DFT results

Compound, Space group, System, Method, Result, lab value
BeO2Zn, "P3m1, #156", +1.5% (0001) biaxial strain, PBE, lattice parameter a 3.016 Å; c 4.974 Å; crystal density 4.509 g cm⁻³; mean nearest-neighbour (NN) spacing 1.740 Å; minimum distance from Be to its nearest neighbors 1.594 Å; maximum distance from Be to its first-shell neighbors 1.818 Å, -
CdHg3Te4, "Cm, #8", -, PBEsol, lattice parameter a 17.08 Å; b-axis length 4.607 Å; c 7.973 Å; crystal density 7.329 g cm⁻³; mean nearest-neighbour (NN) spacing 2.821 Å; conventional unit cell angle β 117.8 deg, -
AsGaInSb, "R3m, #160", -, PBE, lattice parameter a 4.387 Å; c 21.48 Å; crystal density 5.306 g cm⁻³; mean nearest-neighbour (NN) spacing 2.590 Å, -
BiS2, "C2/m, #12", -, r2SCAN+D3(BJ), lattice parameter a 15.82 Å; b-axis length 4.018 Å; c 11.41 Å; crystal density 6.307 g cm⁻³; mean nearest-neighbour (NN) spacing 2.432 Å; conventional unit cell angle β 127.5 deg, -
AsMgO6V, "Cm, #8", -, r2SCAN, lattice parameter a 9.529 Å; b-axis length 3.597 Å; c 6.579 Å; crystal density 3.729 g cm⁻³; mean nearest-neighbour (NN) spacing 1.733 Å; conventional unit cell angle β 103.5 deg, -
BrNNaTi, "R3m, #160", -, PBEsol, lattice parameter a 3.310 Å; c 20.00 Å; crystal density 4.325 g cm⁻³; mean nearest-neighbour (NN) spacing 2.357 Å; minimum distance from N to its nearest neighbors 2.030 Å; maximum distance from N to its first-shell neighbors 2.030 Å, -
NiAs-type MoN, "P63/mmc, #194", -0.5% (0001) biaxial strain, PBEsol, lattice parameter a 2.819 Å; c 5.658 Å; crystal density 9.382 g cm⁻³; mean nearest-neighbour (NN) spacing 2.156 Å; minimum distance from Mo to its nearest neighbors 2.156 Å; maximum distance from Mo to its first-shell neighbors 2.156 Å, unstrained MoN (hexagonal): density = 9.2 g/cm³ (298 K)
cubic SrZrO3, Pm-3m, at 6 GPa, PBEsol, lattice parameter a 4.087 Å; crystal density 5.517 g cm⁻³; mean nearest-neighbour (NN) spacing 2.213 Å; minimum distance from Sr to its nearest neighbors 2.890 Å; maximum distance from Sr to its first-shell neighbors 2.890 Å; volume strain ε_V -3.329 %, "SrZrO3 (cubic perovskite, Pm-3m) at ambient pressure: a = 4.154 Å (high-temperature phase, stable above 1360 K), density = 5.48 g/cm³ (pycnometry)"